r²SCAN gives Cs2Sb4O11 in C2/m a ΔH_f of -1.69 eV per atom. r²SCAN predicts that CaZrPd2 in No. 123 has a ΔH_f of -0.69 eV per atom. r²SCAN predicts that Sr2YNpO6 in No. 14 has a ΔH_f of -3.46 eV per atom. r²SCAN predicts that Sc3Te2Se in No. 12 has a ΔH_f of -1.46 eV per atom. r2SCAN+rVV10 predicts that C22H22N2O6 in P-1 has a ΔH_f of -0.30 eV per atom. r²SCAN gives Sc5HfGa3 in No. 193 a ΔH_f of -0.50 eV per atom. r²SCAN predicts that FePd4Au3 in P4/mmm has a ΔH_f of -0.13 eV per atom. r²SCAN gives Ti6Sn2O in No. 164 a ΔH_f of -0.94 eV per atom. r²SCAN gives LaZn3Ga in No. 107 a ΔH_f of -0.49 eV per atom. r2SCAN+rVV10 gives Ba5As2 in No. 15 a ΔH_f of -0.95 eV per atom. r²SCAN gives Zr2Pd8Si in No. 71 a ΔH_f of -0.72 eV per atom. r²SCAN predicts that Y2PdSn6 in No. 65 has a ΔH_f of -0.55 eV per atom. r²SCAN gives Ti13In3 in No. 38 a ΔH_f of -0.10 eV per atom. r²SCAN gives RbKCrO4 in P21/m a ΔH_f of -2.13 eV per atom. r²SCAN gives Nb2Cr3Mn in No. 194 a ΔH_f of 0.12 eV per atom. r²SCAN predicts that SrAgIn2 in No. 160 has a ΔH_f of -0.37 eV per atom.